First-principles data

interstitial H close to the interface of Al$_{2}$O$_{3}$ on the In-terminated (001) surface of InAs, 2.1 Å into the InAs from interface 2, the lower cation-terminated (001) face of InAs against Al2O3, bonded to 1 As at charge +1, bonded to 1 In at charge -1 by HSE06 hybrid DFT (remark: one site in one model; one charge is only metastable; includes a wider rearrangement of the stack; not converged with the cell's size; a charge may be bound only by the small cell; this method missed its lab check; includes rebonding) => Franck–Condon (vertical) charge transition level, 0 → +1, above the InAs valence band edge 0.43 eV, relaxation energy after the vertical transition from charge 0 to +1 0.61 eV, mass-weighted structural difference between the equilibrium geometries in charge states +1 and 0 7.4 amu^½ Å
near-interface Ge vacancy, SiO$_{2}$ on relaxed (001) Si$_{0.25}$Ge$_{0.75}$, z = 3.3 Å into Si$_{0.25}$Ge$_{0.75}$, with z = 0 at interface 2, site surrounded by 3 Ge and 1 Si nearest neighbours by HSE06 hybrid DFT (remark: one site in one model; the defect moves or rebonds away from this site; a nearby site is lower; a lower state of another sort isn't counted; its rebonding leaves an atom further out short of a bond; not converged with the cell's size; this method missed its lab check) => defect transition level (-2/-4) above E$_{V}$ of Si$_{0.25}$Ge$_{0.75}$ 0.81 eV, energy from the -2/-4 defect transition level up to the Si$_{0.25}$Ge$_{0.75}$ CBM 0.02 eV, E$_{t}$ − E$_{v}$ (-2/-4), a-SiO$_{2}$ 5.19 eV, E$_{CBM}$(a-SiO$_{2}$) − ε(-2/-4) 2.28 eV
bilayer of H-WSeTe (Se-W-Te from the bottom) sliding from AbA BaB to AbA CbC stacking, stacking sequence read from the bottom up, capital letters denote anions by optB86b-vdW (remark: not checked against measurements; sensitive to the choice of valence shells) => interlayer binding energy E$_{b}$ (AbA BaB stacking) 25.99 meV Å⁻², activation barrier E$_{a}$ for lateral sliding from the AbA BaB stacking order 37.12 meV per unit cell, interlayer sliding barrier per unit area starting from the AbA BaB configuration 3.685 meV Å⁻², sliding barrier ΔE from the AbA CbC state 2.73 meV per unit cell, ideal interlayer shear strength for sliding from AbA BaB stacking 706 MPa
the reaction SiHOCH3* → CH3O* + SiH* on Si-terminated ZrSi2(021) (axes c < a < b) by RPBE//rev-vdW-DF2 (remark: not checked against measurements) => reaction energy for separately adsorbed reactants and products -0.85 eV